Simulation summary

Task: estimate the optB88-vdW//rev-vdW-DF2 result for the reaction CH2* → CH* + H* on Ru(0001) (remark: not checked against measurements).
Answer: reaction energy (each species adsorbed separately) -0.57 eV

Task: estimate the r2SCAN+rVV10//rev-vdW-DF2 result for CH2CH* dissociation into CH2* and CH* on Rh(111) (remark: not checked against measurements; the slab's lower magnetic state isn't used).
Answer: reaction energy (each species adsorbed separately) -0.37 eV

Q: What does ωB97M-V//r2SCAN+rVV10 give for the reaction Ru(tmm)(CO)3 → Ru(tmm)(CO)2* + CO (Ru(tmm)(CO)3 = tricarbonyl(trimethylenemethane)ruthenium) at a full inhibitor layer of HCOOH (bound by HCOOH + OH* → CHO2* + H2O; 4.1 per nm²) on amorphous SiO2 with 4.1 OH per nm² (1.45 nm² cell) (remark: not checked against measurements; one patch of a glass that a learned potential made; the separated products may be too high; the slab has a lower form)?
A: The reaction energy (from the separated reactants to the separated products) is 1.06 eV.

Task: estimate the r2SCAN+rVV10//rev-vdW-DF2 result for dissociation of H from adsorbed BHOC(CH3)(CHC(CH3)(O)), leaving BOC(CH3)(CHC(CH3)(O))* with H* also adsorbed, at Mo(110) (remark: not checked against measurements).
Answer: reaction energy (each species adsorbed separately) 0.03 eV